Cs2NaFeBr6 (space group Fm-3m) was studied in DFT (r2SCAN) (remark: not the ground state), where its computed band gap equals 1.32 eV.
Within DFT (r2SCAN), VMgF₅ (space group No. 15) (remark: doubtful) is found to have a computed band gap of 0.98 eV.
Hf4S (space group Pm-3m) was studied in hybrid DFT (HSE06), where its computed band gap equals 0.00 eV.
Ba2LaRuO6 (space group R-3) (+1.6% uniaxial strain along [1-100]) was studied in PBEsol+DMFT (remark: doubtful: the cells may differ in a second way, such as a distortion that only some of them made, so their differences needn't come from the stated change), where its computed band gap equals 1.15 eV.
TaZrHfSe₆ (space group No. 156) (+1% biaxial strain in the (0001) plane) was studied in rev-vdW-DF2, where its computed band gap equals 0.00 eV.
TiSn₂HfS₈ (space group No. 12) (+2.4% biaxial strain in the (001) plane) was studied in r²SCANh, where its computed band gap equals 0.83 eV.
C₁₆H₆S₆ (space group No. 15) (at 0.5 GPa) was studied in r²SCAN+D4, where its computed band gap equals 1.55 eV.
Pb2HgSnTe4 (space group P2/m) was studied in HSEsol, where its computed band gap equals 0.00 eV.